Calculations on WSTe [R3m] (1.5 GPa) with r2SCAN+D3(BJ) yield a lattice constant a of 3.332 Å, a lattice constant c of 19.43 Å, a density of 9.159 g/cm³, a mean distance to the nearest neighbour of 2.516 Å, a shortest distance from Te to its first shell of neighbours of 2.704 Å and a longest distance from Te to its first shell of neighbours of 2.704 Å. Calculations on Co2Sn2Si [P-3m1] with MS2 yield an energy of formation of -0.08 eV per atom. Calculations on Ti4Ta4SiGe3 [Amm2] with optB88-vdW yield a density of states within about 0.4 eV of the Fermi level of 0.628 states/eV per atom. Calculations on CaNi2P2 [Fmmm] (with the lattice vectors of SmNi2P2) with PBEsol+DMFT yield a largest lasting moment of a d shell in the paramagnet of 0.056 μB, a largest instantaneous moment of a d shell of 0.963 μB and a mass enhancement of the quasiparticles of 1.222. With rev-vdW-DF2, we obtain for MgZn5 [R32] a density of states within about 0.2 eV of the Fermi level of 0.252 states/eV per atom. Calculations on Mo3SnS6Se2 [P3m1] with rVV10 yield a density of states within about 0.4 eV of the Fermi level of 0.093 states/eV per atom, a shear modulus (Hill average) of 20.34 GPa, a Young's modulus (Hill average) of 53.98 GPa, an elastic constant C11 of 172.0 GPa, an elastic constant C12 of 53.00 GPa and an elastic constant C13 of 12.66 GPa. With HSE06, we obtain for RbLiZrF6 [P312] a volume of 17.6 Å³ per atom. Calculations on MgY2Cu [P4mm] (with the lattice vectors of MgY2Ag) with LAK yield a density of states within about 0.2 eV of the Fermi level of 1.189 states/eV per atom, a mean Fermi velocity of 2.866 10⁵ m/s and a largest spin moment on one atom of 0.000 μB.